optB88-vdW gives spinel CdGa₂O₄ (at 4 GPa) a conduction-band effective mass of 0.21 m₀.

MS2 gives Al₃GaO₄ [C2, No. 5] (+2% biaxial strain parallel to (001), zero out-of-plane strain) (remark: doubtful) a conduction-band effective mass of 0.93 m₀.

HSE06 hybrid DFT gives Ba₄SbTe₂I [I4/mmm, No. 139] a conduction-band effective mass of 0.35 m₀.

DFT (PBEsol) predicts that InGaTeS₅ [P1, No. 1] has a conduction-band effective mass of 0.86 m₀.